DFT results

* As₂Li₃Y [No. 12], As-site Se, 1 in 8: r²SCAN lattice constant a 7.298 Å, lattice constant b 4.209 Å, lattice constant c 6.803 Å, mean distance from the doped site to its 10 nearest neighbours 2.870 Å, change in volume per atom -0.311 %